First-principles data

WRhGaO₆ (P4₂nm, No. 102) / r²SCANh / computed lowest direct bandgap: 1.77 eV / density: 7.96 g/cm^3
BaSb₂Te₄ (R3̄m, No. 166) / HSEsol / computed lowest direct bandgap: 0.64 eV / computed Eg (with SOC): 0.36 eV / density: 6.16 g/cm^3 / energy above the lowest-energy combination of other phases: 94 meV atom⁻¹
Fe₂BiSbO₈ (P2, No. 3) / r²SCAN+U / computed lowest direct bandgap: 1.33 eV
Fe₆Ni₃TeO₁₅ (R3, No. 146) / r²SCAN+U / computed lowest direct bandgap: 2.24 eV